DFT results

- an O vacancy near the interface of orthorhombic HfO2(100) on amorphous SiO2, 0.3 Å into the orthorhombic HfO2 from interface 1, at a site bonded to 2 Hf + 1 Si: TASK (remark: one site in one model; shallow levels aren't counted) stable charge q for EF at the VBM of orthorhombic HfO2 2 e, stable charge state with the Fermi level at the CBM of orthorhombic HfO2 -2 e